{"formula": "CH3NC(CH3)NCH* → CH3NC(CH3)N* + CH* on Ru/Si-terminated RuSi(110) with the CsCl structure", "xc": "RPBE//rev-vdW-DF2", "remark": "not checked against measurements", "reaction energy (each species adsorbed separately) [eV]": 0.30}
{"formula": "(0001)-oriented β-Si3N4 covered by NH2 and NH species at respective areal densities of 6.0 and 6.0 per nm²", "case": "etch step (*N)2SnF2 + HCl(g) → (*N)SnClF2 + *NH (HCl breaking the Sn-N back bond; once the site has reacted with 1 HF; Sn in place of the reacting Si atom; the site also has a dative bond to *NH2), simulation cell of 1.50 nm²", "xc": "RPBE//r2SCAN+rVV10", "remark": "not checked against measurements; other bonds change too", "reaction energy (from the separated reactants to the product, at the best site found) [eV]": -1.00}
{"formula": "the reaction Al(CH3CH(CH2)CH3)F2* → AlF2* + CH3CH(CH2)CH3* on Al-terminated γ-TiAl(110)", "xc": "RPBE//rev-vdW-DF2", "remark": "this method puts whole depositions too far uphill", "reaction energy (each species adsorbed separately) [eV]": 0.44}
{"formula": "reaction SiCl4* → SiCl3* + Cl* on Si-terminated tetragonal MoSi2(112) precovered with 3.2 CH per nm²", "case": "in-plane cell area 1.24 nm²", "xc": "RPBE//rev-vdW-DF2", "remark": "not checked against measurements", "reaction energy (each species adsorbed separately) [eV]": -1.68}
{"formula": "native cobalt oxide, modelled as wurtzite CoO(0001) with 5.7 bridging OH/nm²", "case": "reaction OH* + aniline → NHPh* + H2O, A = 1.40 nm² per cell", "xc": "r2SCAN+rVV10", "remark": "not checked against measurements", "reaction energy (from the separated reactants to the adsorbed products) [eV]": -0.79, "reaction energy (from the separated reactants to the separated products) [eV]": 0.09, "desorption energy of the gaseous product [eV]": 0.88}
{"formula": "reaction MoCp2Cl2* → MoCpCl2* + (Cp)* on Mo(110)", "xc": "rev-vdW-DF2", "remark": "this method puts whole depositions too far uphill", "reaction energy (each species adsorbed separately) [eV]": -2.91}
{"formula": "bare Rh(111)", "case": "reaction AlHMe2 → AlMe2* + H* (dissociative adsorption), 0.99 nm² cell", "xc": "r2SCAN+rVV10", "remark": "not checked against measurements; r2SCAN+rVV10's magnetism here may be an artefact", "reaction energy (from the separated reactants to the product, at the best site found) [eV]": -3.49}
{"formula": "fluorinated α-Al2O3(0001), with 15.3 bridging F per nm²", "case": "etch step *AlF3 + HCl(g) → *AlF3-Cl + H (on 1 O) (HCl splitting its H-Cl bond), surface area of 1.37 nm² per cell", "xc": "RPBE//r2SCAN+rVV10", "remark": "not checked against measurements; a surface atom is also pulled from its site; the reacting atom has left the lattice", "reaction energy (from the separated reactants to the product) [eV]": 0.52}
{"formula": "H-covered Si(001)-2×1, with one Sn atom in the nearest like top site that isn't bonded to the site", "case": "reaction H* + H* → H2(g) (recombinative desorption) at neighbouring atoms of two dimers in one row (Si-H and Si-H), 2.36 nm² cell", "xc": "RPBE//r2SCAN+rVV10", "remark": "not checked against measurements", "reaction energy (to the separated products) [eV]": 2.09, "reaction energy (to the adsorbed products, before desorption) [eV]": 2.11, "desorption energy of the gaseous product [eV]": -0.02}
{"formula": "surface decomposition of CoH(PF3)4* to Co(PF3)4* + H* on the Si termination of CoSi2(111)", "xc": "r2SCAN+rVV10//rev-vdW-DF2", "remark": "this method puts whole depositions too far uphill; the surface itself rearranges", "reaction energy (each species adsorbed separately) [eV]": 0.30}
{"formula": "dissociation of adsorbed AlH3Cl into adsorbed AlH2Cl and H on the Al/Sc-terminated Al3Sc(111) surface", "xc": "RPBE//rev-vdW-DF2", "remark": "this method puts whole depositions too far uphill", "reaction energy (each species adsorbed separately) [eV]": -0.50}
{"formula": "amorphous TiO2 with 4.1 OH per nm²", "case": "reaction OH* + BuSH → SBu* + H2O (BuSH = butanethiol), 1.46 nm² cell", "xc": "rev-vdW-DF2//r2SCAN+rVV10", "remark": "not checked against measurements; one patch of a glass that a learned potential made", "reaction energy (from the separated reactants to the adsorbed products) [eV]": -0.65, "reaction energy (from the separated reactants to the separated products) [eV]": 0.00, "desorption energy of the gaseous product [eV]": 0.65}
{"formula": "dissociation of adsorbed SiH2I into adsorbed SiH2 and I on the Ni/Si-terminated NiSi(111) surface", "xc": "RPBE//rev-vdW-DF2", "remark": "not checked against measurements", "reaction energy (each species adsorbed separately) [eV]": -0.54}
{"formula": "the reaction BF3* → BF2* + F* on Ru(0001)", "xc": "optB88-vdW//rev-vdW-DF2", "remark": "not checked against measurements", "reaction energy (each species adsorbed separately) [eV]": 0.56}
{"formula": "reaction Co(tmeda)(CH3)Cl* → Co(tmeda)Cl* + CH3* on Al/Co-terminated CoAl(110)", "case": "tmeda: tetramethylethylenediamine", "xc": "r2SCAN+rVV10//rev-vdW-DF2", "remark": "this method puts whole depositions too far uphill; the energy of spin polarization is rev-vdW-DF2's; the slab's lower magnetic state isn't used", "reaction energy (each species adsorbed separately) [eV]": -0.77}
{"formula": "amorphous SiO2 with 4.1 OH per 100 Å² of surface", "case": "reaction O-H* + Ru(cymene)(chd) → O-Ru(chd)(cymene·H)* (Ru(cymene)(chd) = (1,3-cyclohexadiene)(p-cymene)ruthenium) at a full inhibitor layer of bis(dimethylamino)dimethylsilane (bound by SiMe2(NMe2)2 + H* → SiC4H12N* + C2H7N; 2.1 per nm²), A = 1.45 nm² per cell", "xc": "optB88-vdW//r2SCAN+rVV10", "remark": "not checked against measurements; one patch of a glass that a learned potential made; the slab has a lower form", "reaction energy (from the separated reactants to the adsorbed products) [eV]": 0.55}